Calculated properties

With r2SCAN+rVV10 on r2SCAN geometries, we obtain for (100) cleavage through a layer of substitutional Sc on Mo sites in cubic Mo in Im-3m (Γ_Sc = 2.52 nm⁻² (1 per 4 primitive 2D cells), cell charge q = 0, cleaved between atomic planes spaced by 1.58 Å) (remark: the same calculation in r2SCAN missed its lab check; r2SCAN probably overstates the clean faces' magnetism) a change in relaxed work of separation per Sc atom (bulk-to-surface segregation energy, negative if embrittling) of -1.67 eV and a relative change in relaxed work of separation with respect to the pure crystal of -9.0 %.